MoZrC2 (P6_3/mmc) / r2SCAN / density ρ: 7.68 g/cc / energy relative to the most stable decomposition products: -8 meV atom⁻¹ / E_coh: 7.23 eV/atom / density of states at the Fermi level: 0.03 per eV per atom
SnIr3Sc4 (P4/mmm) / r2SCAN / average volume per atom: 17.9 Å^3/atom
CsGa4O4H3F8 (Pm) / derived from HSE06, and from the study of self-trapping (r2SCAN, with the carrier's self-interaction removed), with any spin-orbit correction / theoretical band gap (including any spin-orbit correction) minus the self-trapped hole level depth: 1.93 eV
Nb5S8 (C2/m) / r2SCAN+rVV10 / average volume per atom: 20.1 Å^3/atom
Ti3La4O12 (R-3) / HSE06 / formation energy per atom: -3.48 eV/atom
CaAcRu2Ge2 (Pmma), no spin / r2SCAN / formation energy per atom: -0.61 eV/atom
ZnMnO2 (I-42d) / HSE06 / total magnetic moment per atom: 0.00 μB/atom
W3Cs8TeO16 (Pm), (001) surface / r2SCAN / E_surf: 0.21 J m-2
In2HgGeP4 (P-42m) / PBEsol / average volume per atom: 23.8 Å^3/atom
ZnMgCaCs3As3 (Aem2), (100) surface / band alignment in G0W0 (on r2SCAN's bands) / quasiparticle ionisation energy (IE) from G_0W_0: 2.21 eV / electron affinity χ at the G_0W_0 level: 0.08 eV
ScSbSe3 (R3m), H interstitial defect / r2SCAN+rVV10, against HSE06's band edges / deepest defect level measured from the nearest band edge: 0.56 eV / donor energy level below the bottom of the conduction band: 0.68 eV / acceptor ionisation energy (E_A − E_V): 0.56 eV / formation energy of interstitial H⁺ with the Fermi level at the valence band maximum: 0.99 eV
PtSi2 (Pa-3) / r2SCAN / average volume per atom: 16.9 Å^3/atom
CaMoS4 (C2/m) / vdW-DF3-opt2 / total magnetic moment per atom: 0.00 μB/atom
SnTiZn2N4 (Pmn2_1) / r2SCAN / formation energy per atom: -0.56 eV/atom
VSr2SbO6 (Pna2_1) / HSE06 / theoretical direct band gap: 3.78 eV / density ρ: 4.31 g/cc / energy relative to the most stable decomposition products: 14 meV atom⁻¹
BiPt2P7F24 (R3m) / HSE06+D3 / theoretical energy gap: 4.11 eV